First-principles data

[harmonic transition-state theory on optB88-vdW//rev-vdW-DF2] reaction Ru(EtCp)(dmpd)* → Ru(dmpd)* + (EtCp)* on Ru(0001) precovered with 7.5 CO per nm², 1.59 nm² cell, dmpd: 2,4-dimethylpentadienyl (remark: the same calculation in rev-vdW-DF2 missed its lab check on clean surfaces' barriers; a lower path may have been missed; any barrier to entering the layer is left out; the saddle is mainly another motion than the bond's breaking; may be too fast, as any rise to the separated fragments isn't counted): log10 of the reaction probability per collision from the gas (300 °C, if the layer doesn't block it) = 0.0
[harmonic transition-state theory on rev-vdW-DF2] bond-breaking step CH₃OH* → CH₃O* + H* on chlorine-precovered molybdenum (110), 5.3 Cl nm⁻², A = 1.12 nm² (remark: this method missed its lab check on clean surfaces' barriers; the layer rearranges into a higher form than its reference, and a lower one may exist; any barrier to entering the layer is left out): log10 of the reaction probability per collision from the gas (300 °C, if the layer doesn't block it) = -1.1
[harmonic transition-state theory on RPBE//rev-vdW-DF2] the reaction Co(CO)4* → Co(CO)3* + CO* on Co/Si-terminated CoSi(100) precovered with 3.4 CO per nm², 1.17 nm² cell (remark: only an estimate, as no saddle converged; may be too fast, as any rise to the separated fragments isn't counted): log10 of the reaction probability per collision from the gas (300 °C, if the layer doesn't block it) = -0.5
[harmonic transition-state theory on RPBE//rev-vdW-DF2] dissociation of adsorbed CH₃CH(CH₃)OH into adsorbed CH₃C(CH₃)OH and H on Ir(111) with 1.9 preadsorbed Cp ligands per nm², A = 1.61 nm² (remark: the layer has a lower arrangement that the search missed; any barrier to entering the layer is left out; may be too fast, as any rise to the separated fragments isn't counted): log10 of the reaction probability per collision from the gas (300 °C, if the layer doesn't block it) = -15.2
[harmonic transition-state theory on r²SCAN+rVV10//rev-vdW-DF2] the reaction Cu(Me-amd)* → Cu* + Me-amd* on Al-terminated θ-CuAl2(001) precovered with 2.2 Me-amd per nm², 1.83 nm² cell, Me-amd: N,N'-dimethylacetamidinate (remark: the same calculation in rev-vdW-DF2 missed its lab check on clean surfaces' barriers; the layer has a lower arrangement that the search missed; the saddle has no imaginary mode on a rigid slab; the surface itself rearranges; any barrier to entering the layer is left out; may be too fast, as any rise to the separated fragments isn't counted): log10 of the reaction probability per collision from the gas (300 °C, if the layer doesn't block it) = 0.0
[harmonic transition-state theory on RPBE//rev-vdW-DF2] the reaction Rh(C2H4)2(acac)* → Rh(C2H4)2* + acac* on Rh(211) precovered with 11.2 H per nm², 1.78 nm² cell, acac: acetylacetonate (remark: may be too fast, as any rise to the separated fragments isn't counted): log10 of the reaction probability per collision from the gas (300 °C, if the layer doesn't block it) = -15.4
[harmonic transition-state theory on r²SCAN+rVV10//rev-vdW-DF2] surface reaction Si₃H₈_ad → SiH₃SiHSiH₃_ad + H_ad on Si-terminated Mo₃Si(110) in the presence of 7.4 coadsorbed Br per nm², A = 1.35 nm² (remark: the same calculation in rev-vdW-DF2 missed its lab check on clean surfaces' barriers; the saddle has no imaginary mode on a rigid slab): log10 of the reaction probability per collision from the gas (300 °C, if the layer doesn't block it) = -12.4
[harmonic transition-state theory on r²SCAN+rVV10//rev-vdW-DF2] dissociation of adsorbed SiH₂Cl₂ into adsorbed SiH₂Cl and Cl on O-covered, Si-terminated tetragonal WSi₂(112) (12.9 O nm⁻²), A = 1.24 nm² (remark: the same calculation in rev-vdW-DF2 missed its lab check on clean surfaces' barriers; the barrier may be too high, as the path starts above the reactants' lowest state; the surface itself rearranges; the layer rearranges into a higher form than its reference, and a lower one may exist; may include a further rebuilding of the surface): log10 of the reaction probability per collision from the gas (300 °C, if the layer doesn't block it) = -20.9
[harmonic transition-state theory on rev-vdW-DF2] surface reaction RuO₄* → RuO₃* + O* on CsCl-type RuSi (110), Ru/Si-terminated, carrying 12.3 O per nm² beforehand, A = 0.97 nm² (remark: this method missed its lab check on clean surfaces' barriers; the layer has a lower arrangement that the search missed; the barrier may be too high, as the path starts above the reactants' lowest state; the surface itself rearranges; the layer rearranges into a higher form than its reference, and a lower one may exist; the search may have missed a lower arrangement of the layer; may include a further rebuilding of the surface; any barrier to entering the layer is left out; an earlier saddle may be higher; may be too fast, as any rise to the separated fragments isn't counted): log10 of the reaction probability per collision from the gas (300 °C, if the layer doesn't block it) = 0.0
[harmonic transition-state theory on RPBE//rev-vdW-DF2] reaction IrCl(CO)3* → IrCl(CO)2* + CO* on Si-terminated IrSi(011) (axes b < a < c) precovered with 3.8 N(CH3)2 per nm², A = 1.57 nm² (remark: the saddle has no imaginary mode on a rigid slab; any barrier to entering the layer is left out; may be too fast, as any rise to the separated fragments isn't counted): log10 of the reaction probability per collision from the gas (300 °C, if the layer doesn't block it) = -11.6
[harmonic transition-state theory on optB88-vdW//rev-vdW-DF2] reaction NiCp(NO)* → Ni(Cp)* + NO* on Ni/Si-terminated NiSi(111) precovered with 2.6 Si per nm², A = 1.16 nm² (remark: the same calculation in rev-vdW-DF2 missed its lab check on clean surfaces' barriers; may be too fast, as any rise to the separated fragments isn't counted): log10 of the reaction probability per collision from the gas (300 °C) = 0.0
[harmonic transition-state theory on rev-vdW-DF2] dissociation of Al(iPr-AMD)(CH₃)₂* into Al(CH₃)₂* and iPr-AMD* on the Al/Ni-terminated NiAl(110) surface, iPr-amd: N,N'-diisopropylacetamidinate (remark: this method missed its lab check on barriers): log10 of the reaction probability per collision from the gas (300 °C) = -1.7
[harmonic transition-state theory on r²SCAN+rVV10//rev-vdW-DF2] AlH(CH₃)₂* dissociation to AlH(CH₃)* and CH₃* on the Al-terminated Al₃Ti(110) surface at a precoverage of 8.6 Br nm⁻², A = 1.4 nm² (remark: the same calculation in rev-vdW-DF2 missed its lab check on clean surfaces' barriers; the layer has a lower arrangement that the search missed; the barrier may be far too high, as the path may not begin at the reactant's lowest pose; the surface itself rearranges; counts from the reactant's rearranged layer; may include a further rebuilding of the surface; only an estimate, as no saddle converged): log10 of the reaction probability per collision from the gas (300 °C, if the layer doesn't block it) = -12.1
[harmonic transition-state theory on rev-vdW-DF2] reaction Pt(CH3)3(Cp)* → Pt(CH3)3* + (Cp)* on Si-terminated PtSi(011) (axes b < a < c) precovered with 17.7 Pt per nm², A = 1.58 nm² (remark: this method missed its lab check on clean surfaces' barriers; the barrier may be far too high, as the path may not begin at the reactant's lowest pose; the surface itself rearranges; may be too fast, as any rise to the separated fragments isn't counted): log10 of the reaction probability per collision from the gas (300 °C) = 0.0
[harmonic transition-state theory on r²SCAN+rVV10//rev-vdW-DF2] the reaction Ta(CH3)3Cl2* → Ta(CH3)3Cl* + Cl* on Al-terminated Al3Ta(110) precovered with 17.2 H per nm², 1.4 nm² cell (remark: the same calculation in rev-vdW-DF2 missed its lab check on clean surfaces' barriers; the barrier may be too high, as the path starts above the reactants' lowest state; the surface itself rearranges; the layer rearranges into a higher form than its reference, and a lower one may exist; the search may have missed a lower arrangement of the layer; may include a further rebuilding of the surface; any barrier to entering the layer is left out; may be too fast, as any rise to the separated fragments isn't counted): log10 of the reaction probability per collision from the gas (300 °C, if the layer doesn't block it) = -6.8
[harmonic transition-state theory on RPBE//rev-vdW-DF2] reaction Al(C2H5)3* → Al(C2H5)2* + C2H5* on Al-terminated RuAl(100) precovered with 2.5 (EtCp) per nm², A = 1.61 nm² (remark: the barrier may be far too high, as the path may not begin at the reactant's lowest pose; the layer rearranges into a higher form than its reference, and a lower one may exist; the search may have missed a lower arrangement of the layer; any barrier to entering the layer is left out; no saddle, and the path may rise further; may be too fast, as any rise to the separated fragments isn't counted): log10 of the reaction probability per collision from the gas (300 °C, if the layer doesn't block it) = -25.5
[harmonic transition-state theory on RPBE//rev-vdW-DF2] surface reaction Ti(CH₃)Cl₃(ad) → Ti(CH₂)Cl₃(ad) + H(ad) on the Si termination of C54-TiSi₂(111) in the presence of 17.6 preadsorbed Ti atoms per nm², A = 1.36 nm² (remark: the program warned about an electronic state; may be too fast, as any rise to the separated fragments isn't counted): log10 of the reaction probability per collision from the gas (300 °C) = 0.0
[harmonic transition-state theory on rev-vdW-DF2] reaction RhCl(CO)2* → Rh(CO)2* + Cl* on Si-terminated MnP-type RhSi(011) (axes b < a < c) precovered with 7.6 Cl per nm², A = 1.58 nm² (remark: this method missed its lab check on clean surfaces' barriers; the layer rearranges into a higher form than its reference, and a lower one may exist; any barrier to entering the layer is left out; may be too fast, as any rise to the separated fragments isn't counted): log10 of the reaction probability per collision from the gas (300 °C, if the layer doesn't block it) = 0.0
[harmonic transition-state theory on r²SCAN+rVV10//rev-vdW-DF2] the reaction Si3H8* → SiH3SiH2SiH2* + H* on Si-terminated HfSi(210) (axes b < c < a) (remark: the same calculation in rev-vdW-DF2 missed its lab check on barriers): log10 of the reaction probability per collision from the gas (300 °C) = 0.0
[harmonic transition-state theory on rev-vdW-DF2] AlI* dissociation to Al* + I* on O-precovered (6.6 nm⁻²) Al/Co-terminated CoAl(110), A = 0.91 nm² (remark: this method missed its lab check on clean surfaces' barriers; any barrier to entering the layer is left out): log10 of the reaction probability per collision from the gas (300 °C, if the layer doesn't block it) = 0.0
[harmonic transition-state theory on RPBE//rev-vdW-DF2] dissociation of adsorbed SiHCl₃ into adsorbed SiCl₃ and H on Br-covered, Si-terminated tetragonal MoSi₂(112) (6.5 Br nm⁻²), A = 1.24 nm² (remark: the layer has a lower arrangement that the search missed; the surface itself rearranges; counts from the reactant's rearranged layer; the top may be too high, as its layer is in a higher form than the reactant's; may be too fast, as any rise to the separated fragments isn't counted): log10 of the reaction probability per collision from the gas (300 °C, if the layer doesn't block it) = -29.0
[harmonic transition-state theory on r²SCAN+rVV10//rev-vdW-DF2] TaCl₅* → TaCl₄* + Cl* on Si-terminated TaSi₂(101̄2) with 11.8 Si/nm² preadsorbed, A = 1.53 nm² (remark: the same calculation in rev-vdW-DF2 missed its lab check on clean surfaces' barriers; may be too fast, as any rise to the separated fragments isn't counted): log10 of the reaction probability per collision from the gas (300 °C) = 0.0